With RPBE + defect scattering theory, we obtain for the point defect Y_i in yttrium monosilicide [Cmcm] (remark: not checked against measurements) an isotropic average of the dilute-limit defect resistivity per at.% of 51.7 μΩ cm per at.%.
With DFT-PBEsol, we obtain for wurtzite GaN with Gd on 8.33% of the cation sites ((0001) film at -1% biaxial strain, one quasi-random Ga44Gd4N48 cell, uniform polarization reversal through the layered hexagonal structure) a spontaneous polarisation along c, taken as half the switched charge of 131.2 μC/cm².